At the r2SCAN+U level, tetragonal CrHfNbO6 (space group P4_2nm) shows a distance to the next valence band of its spin of 0.00 eV. According to r2SCAN+U, Sr2MnGaO5 (space group Fmmm) has a distance to the next valence band of its spin of 0.10 eV. At the r2SCAN+rVV10 level, tetragonal Cs2CuHgCl6 (space group I4/mmm) shows a distance to the next valence band of its spin of 0.58 eV. According to DFT-r2SCAN, hexagonal chromium(III) nitride (space group P6_3/mmc) has a distance to the next valence band of its spin of 0.00 eV. At the r2SCAN+U level, monoclinic Bi2NiSnO6 (space group P2_1/c) shows a distance to the next valence band of its spin of 0.00 eV. According to DFT-r2SCAN, Ba3CaLa2Cu6O13 (space group Cm) has a distance to the next valence band of its spin of 0.02 eV. At the r2SCAN+U level, orthorhombic CaV2O4 (space group Fddd) shows a distance to the next valence band of its spin of 0.01 eV. At the r2SCAN+rVV10 level, monoclinic Rb2Li2NpTe4 (space group C2/m) shows a distance to the next valence band of its spin of 0.03 eV.